Simulation summary

Within PBEsol+SOC, a titanium-on-tantalum substitution in TaNbAs2 (Imm2) (doped with 20% titanium and biaxially strained by +0.5% in the (001) plane (tetragonal {001})) is found to have a theoretical gap between the highest occupied and lowest unoccupied levels of 0.000 eV.
Within mBJ, a neutral P vacancy (site 2 of 3) in In6P5As (C222) (24-atom cell) is found to have a theoretical gap between the highest occupied and lowest unoccupied levels of 0.000 eV.